DFT results

Q: What does HSE06 hybrid DFT give for PdSiTe4 (space group C2/m)?
A: The calculated band-gap energy is 0.00 eV.

Task: estimate the r2SCAN+rVV10 result for C4H4Li2O6 (lithium tartrate) (space group #14).
Answer: Pugh's ductility index (B/G) 1.83, longitudinal wave velocity 5.71 km s⁻¹, sound velocity vT (shear mode) 3.21 km s⁻¹, Debye sound velocity vD 3.57 km s⁻¹, Debye temperature 515 K and amorphous limit of the lattice thermal conductivity 1.6 W/m-K